ωB97X-D3(BJ) gives the transition state of the gas-phase reaction HfCp2Cl2 + SiH(NH2)3 → HfHCpCl2 + Si(NH2)3(cyclo[CHCHCHCHCH]) (singlet path; second reactant: a molecular model of a hydride on nitride; surface modeled: silicon nitride) an abs(ν_imag) of 157 cm-1, a Hf–Si bond length (additional bond between the reactants) of 3.61 Å, a MBO(Hf–Si) for the additional bond between reactants 1 and 2 of 0.15 and an overall charge on the first reactant's atoms by Hirshfeld (stockholder) partitioning of 0.09 e. ωB97X-D3(BJ) predicts that the transition state of the gas-phase silylation Nb((CH3)3CN)(N(CH3)2)3 + Si2H6 → Nb((CH3)3CN)(N(CH3)2)2(SiH3) + SiH3N(CH3)2 (along the singlet reaction coordinate) has an abs(ν_imag) of 224 cm-1, a Nb–Si bond length (additional bond between the reactants) of 2.85 Å, a MBO(Nb–Si) for the additional bond between reactants 1 and 2 of 0.28, a Nb–H bond length (additional bond between the reactants) of 2.50 Å, a MBO(Nb–H) for the additional bond between reactants 1 and 2 of 0.15 and an overall charge on the first reactant's atoms by Hirshfeld (stockholder) partitioning of 0.20 e. ωB97X-D3(BJ) predicts that the transition state of the gas-phase ligand exchange Ir(C2H4)2Cp + AlH3 → IrH(C2H4)2 + AlH2Cp (step 1 of 2 on the singlet surface) has an abs(ν_imag) of 343 cm-1, an Ir–Al bond length (additional bond between the reactants) of 3.04 Å, a MBO(Ir–Al) for the additional bond between reactants 1 and 2 of 0.15 and an overall charge on the first reactant's atoms by Hirshfeld (stockholder) partitioning of 0.22 e. ωB97X-D3(BJ) gives the transition state of the gas-phase reaction Al(CH3CH(CH3)O)(CH3)2 + SiH3OSiOSiH3 → Al(Si(CH3)(OSiH3)2)(CH3CH(CH3)O)(CH3) (singlet path; second reactant: a molecular model of a twofold Si, which is a silylene; surface modeled: silica) an abs(ν_imag) of 171 cm-1 and an overall charge on the first reactant's atoms by Hirshfeld (stockholder) partitioning of -0.06 e. ωB97X-D3(BJ) gives the transition state of the gas-phase reaction Al(CH3CH(CH3)O)(CH3)2 + Si(OH)(NH2)3 → Al(CH3CH(CH3)O)(OSi(NH2)3)(CH3) + CH4 (singlet path; second reactant: a molecular model of a silanol on nitride; surface modeled: silicon nitride) an abs(ν_imag) of 1318 cm-1, an Al–H bond length (additional bond between the reactants) of 1.78 Å, a MBO(Al–H) for the additional bond between reactants 1 and 2 of 0.17 and an overall charge on the first reactant's atoms by Hirshfeld (stockholder) partitioning of 0.00 e. ωB97X-D3(BJ) predicts that the gas-phase insertion transition state [GeCl4···SiF2]‡ leading to GeCl3SiClF2 (along the singlet reaction coordinate) has an abs(ν_imag) of 196 cm-1 and an overall charge on the first reactant's atoms by Hirshfeld (stockholder) partitioning of -0.01 e. ωB97X-D3(BJ) gives the transition state of the gas-phase ligand exchange Cu(iPr-amd) + Al(CH3)3 → Cu(CH3) + Al(iPr-amd)(CH3)2 (singlet path, step 2 of 2; iPr-amd: N,N'-diisopropylacetamidinate) an abs(ν_imag) of 112 cm-1, a Cu–Al bond length (additional bond between the reactants) of 2.29 Å, a MBO(Cu–Al) for the additional bond between reactants 1 and 2 of 0.30, a Cu–C bond length (additional bond between the reactants) of 2.16 Å, a MBO(Cu–C) for the additional bond between reactants 1 and 2 of 0.39 and an overall charge on the first reactant's atoms by Hirshfeld (stockholder) partitioning of 0.29 e. ωB97X-D3(BJ) predicts that the saddle point for the gas-phase SiH3N(CH3)2 + HCl → SiH3Cl + HN(CH3)2 protonolysis reaction (along the singlet reaction coordinate) has an abs(ν_imag) of 42 cm-1 and an overall charge on the first reactant's atoms by Hirshfeld (stockholder) partitioning of 0.41 e. ωB97X-D3(BJ) gives the transition state (TS) of SiCl3(CH2CH2CH3)(g) + Si(OH)(OSiH3)3(g) → SiCl2(OH)(CH2CH2CH3)(g) + SiCl(OSiH3)3(g) (singlet path; second reactant: a molecular model of a lone silanol; surface modeled: silica) an abs(ν_imag) of 30 cm-1 and an overall charge on the first reactant's atoms by Hirshfeld (stockholder) partitioning of 0.05 e. ωB97X-D3(BJ) predicts that the transition state of the gas-phase reaction CoCp(CO)2 + Si(CH3)(OSiH3)3 → Co(CH3)(CO)2 + Si(OSiH3)3(cyclo[CHCHCHCHCH]) (triplet path; second reactant: a molecular model of a methyl; surface modeled: a low-k organosilicate) has an abs(ν_imag) of 131 cm-1, a Co–Si bond length (additional bond between the reactants) of 2.67 Å, a MBO(Co–Si) for the additional bond between reactants 1 and 2 of 0.23, an overall charge on the first reactant's atoms by Hirshfeld (stockholder) partitioning of 0.28 e and a summed atomic spin populations Σρ_spin of the reactant 1 fragment of 1.95. ωB97X-D3(BJ) gives the transition state of the gas-phase ligand exchange Ti(N(CH3)2)3Cp + AlH3 → TiH(N(CH3)2)2Cp + AlH2(N(CH3)2) (along the singlet reaction coordinate) an abs(ν_imag) of 54 cm-1, a Ti–Al bond length (additional bond between the reactants) of 3.17 Å, a MBO(Ti–Al) for the additional bond between reactants 1 and 2 of 0.24 and an overall charge on the first reactant's atoms by Hirshfeld (stockholder) partitioning of 0.18 e. ωB97X-D3(BJ) predicts that the transition state of the gas-phase silylation AlH(CH3)2 + SiH2Cl2 → Al(SiHCl2)(CH3)2 + H2 (singlet path) has an abs(ν_imag) of 1188 cm-1, an Al–H bond length (additional bond between the reactants) of 1.69 Å, a MBO(Al–H) for the additional bond between reactants 1 and 2 of 0.29 and an overall charge on the first reactant's atoms by Hirshfeld (stockholder) partitioning of 0.06 e. ωB97X-D3(BJ) predicts that the gas-phase PtCl2(CO) + HCl → PtHCl3(CO) oxidative addition transition state (along the singlet reaction coordinate) has an abs(ν_imag) of 645 cm-1, a d(Cl–Cl) of the additional bond between the reactants of 4.59 Å, a Mayer bond order of the additional Cl–Cl bond between the two reactants of 0.12 and an overall charge on the first reactant's atoms by Hirshfeld (stockholder) partitioning of 0.06 e. ωB97X-D3(BJ) gives the transition state of the gas-phase addition WOF4 + H2 → WH(OH)F4 (singlet path) an abs(ν_imag) of 1562 cm-1, a W–H bond length (additional bond between the reactants) of 1.91 Å, a MBO(W–H) for the additional bond between reactants 1 and 2 of 0.25 and an overall charge on the first reactant's atoms by Hirshfeld (stockholder) partitioning of -0.09 e. ωB97X-D3(BJ) gives the B(CH3)3 + Si2H6 → BH(CH3)2 + CH3SiH2SiH3 ligand-exchange transition state in the gas phase (along the singlet reaction coordinate) an abs(ν_imag) of 184 cm-1, a B–Si bond length (additional bond between the reactants) of 2.22 Å, a MBO(B–Si) for the additional bond between reactants 1 and 2 of 0.32 and an overall charge on the first reactant's atoms by Hirshfeld (stockholder) partitioning of -0.06 e. ωB97X-D3(BJ) predicts that the transition state of the gas-phase protolysis SiCl(CH3)3 + CH3OH → SiCl(CH3)2(OCH3) + CH4 (singlet path) has an abs(ν_imag) of 1080 cm-1 and an overall charge on the first reactant's atoms by Hirshfeld (stockholder) partitioning of -0.15 e.